Calculated properties

the gas-phase proton-transfer reaction SiHBr3 + H2 → SiH2Br2 + HBr was studied in r2SCAN-D4//ωB97X-D3(BJ) (remark: the same calculation in ωB97M-V missed its lab check on activation energies), where its activation enthalpy at 298 K (from separated reactants, singlet path) equals 207.6 kJ/mol.
polar o-Hf0.25Zr0.75O2 with 6.25% of the cations replaced by Ti (stress-free, one quasi-random Zr23Hf7Ti2O64 cell) was studied in r2SCAN+rVV10, where its effective coordination number of Ti equals 5.8, its mean bond length of Ti equals 2.010 Å, its effective coordination number of Zr equals 6.7, its mean bond length of Zr equals 2.143 Å, its effective coordination number of Hf equals 6.8 and its mean bond length of Hf equals 2.131 Å.
An O atom (bonded to 3 Ga and 1 Zn; 2.88 Å from the defect) at interstitial H (charge +1; as a hydroxyl; nearest metals Ga at 2.4 Å, Ga at 2.4 Å, Ga at 2.6 Å, Ga at 2.9 Å and Ga at 2.9 Å) in amorphous Ga-Zn oxide (Ga:Zn = 2:1) was studied in r²SCAN (remark: such values missed their lab check; a learned potential made the glass; includes a lasting rearrangement of the glass), where its quadrupole coupling C_Q of ¹⁷O equals -3.06 MHz and its field-gradient asymmetry η equals 0.56.
Within optB86b-vdW, a vertically stacked bilayer of HfSSe over HfS2 (HfSSe ordered Se-Hf-S from below) in AbC AbC stacking (sites lettered from the bottom, anions in capitals, strained to a common lattice) (remark: not checked against measurements) is found to have an electrostatic potential step (vacuum above minus below) of -13.3 mV, an interlayer shear mode of rigid layers of 16.6 cm-1 and an interlayer breathing mode of rigid layers of 31.0 cm-1.
polar o-HfO2 co-doped on the cation sublattice with Y (12.5%) and W (6.25%) (stress-free, one quasi-random Hf26Y4W2O64 cell, single domain, axis 1 the long one and 3 along the polarization as counted from fluorite) was studied in r²SCAN (remark: not checked against measurements), where its piezoelectric constant d33 equals -2.2 pm/V, its piezoelectric constant d31 equals -6.7 pm/V, its piezoelectric constant d32 equals -1.6 pm/V, its piezoelectric constant d15 equals -5.2 pm/V, its piezoelectric constant d24 equals 6.1 pm/V and its piezoelectric constant d33,f of a clamped film (along c) equals -4.33 pm/V.
Within transition-state theory on RPBE with PBEsol's prefactor, H_1 on W(211) (remark: the same calculation in r2SCAN+rVV10 missed its lab check on barriers) is found to have a rate per path of hopping in the second easiest direction (25 °C) of 1.1 s⁻¹, a rate per path of hopping in the second easiest direction (100 °C) of 460 s⁻¹, a rate per path of hopping in the second easiest direction (250 °C) of 460000 s⁻¹ and a rate per path of hopping in the second easiest direction (400 °C) of 2.2e+07 s⁻¹.
SiH3Cl* → SiH2Cl* + H* on the Si-terminated tetragonal MoSi2(112) surface with 9.7 CO/nm² preadsorbed (1.24 nm² cell) was studied in RPBE//rev-vdW-DF2 (remark: the layer has a lower arrangement that the search missed; the surface itself rearranges; counts from the reactant's rearranged layer; the top may be too high, as its layer is in a higher form than the reactant's; may include a further rebuilding of the surface; the top lies below the separated reactants or products), where its energy of the transition state relative to the gas-phase reactant equals 2.01 eV and its energy of the transition state less that on the clean surface, both relative to the gas equals 1.53 eV.
Within PBEsol on r2SCAN geometries, vacancy-mediated Cr diffusion in Nb4N3 (space group I4/mmm) (on Nb's site, paired with a vacancy of Nb, rich limits set by the pure elements or spontaneous vacancies, ignoring other compounds) (remark: the same calculation in r2SCAN missed its lab check; diffusion in real samples may be far faster) is found to have an activation energy of diffusion with equilibrium vacancies (Nb-rich) of 5.24 eV and an activation energy of diffusion with equilibrium vacancies (N-rich) of 3.21 eV.
An ordered monolayer of the sulfonic acid C8H18O3S (R-SO3H → RSO3* + ½ H2, R = octyl) on (111) face of bare platinum (4.28 molecules per nm², 2 per cell) was studied in rev-vdW-DF2 (remark: not checked against measurements), where its work function of the uncoated surface equals 5.99 eV.
the gas-phase TS for protolytic formation of NbF3I2 from NbF4I and HI with release of HF (singlet path) was studied in ωB97X-D3(BJ), where its Nb-F distance (breaking bond) equals 2.06 Å, its Nb-F Mayer bond order (breaking bond) equals 0.53, its H-I distance (breaking bond) equals 1.82 Å, its H-I Mayer bond order (breaking bond) equals 0.58, its Nb-I distance (forming bond) equals 2.96 Å and its Nb-I Mayer bond order (forming bond) equals 0.59.
Within RPBE on r2SCAN geometries, Y migration by the vacancy mechanism in RhSi (space group Pnma) (on Rh's site, paired with a vacancy of Rh, axes b < a < c) (remark: not checked against measurements; may not be converged with the cell's size; the host rearranges differently round the pair and the lone vacancy) is found to have a solute-vacancy binding energy (positive if they attract) of 1.38 eV.
Within PBEsol on HSE06 geometries, S on O's site next to Sn on Hf's site in monoclinic HfO2 (space group P21/c) (charge -1, spin 1/2, on the O site with 3 Hf at a mean 2.08 Å, about C1 symmetry, nucleus: Sn with 4 O at 2.04 to 2.27 Å and 1 S at 2.38 Å, part of the defect and with the most spin) (remark: this charge is never the stable one; the isotropic part lacks core polarization) is found to have an isotropic ¹¹⁹Sn hyperfine coupling a of -18982 MHz and an axial ¹¹⁹Sn hyperfine coupling b (A∥ = a + 2b) of -50.2 MHz.